{"formula": "NiO6SbSc2", "sg": "R-3", "xc": "r²SCAN+U+rVV10", "largest atomic magnetic moment [Bohr magnetons]": 1.69, "net magnetization [T]": 0.00, "min(E_non-FM) − EFM [meV per magnetic atom]": -5}
{"formula": "CCr6N3", "sg": "R3", "xc": "r2SCAN", "largest atomic magnetic moment [Bohr magnetons]": 1.83, "net magnetization [T]": 0.00, "abs((N_↑ − N_↓)/(N_↑ + N_↓)) at EF [%]": 0.00, "min(E_non-FM) − EFM [meV per magnetic atom]": -147}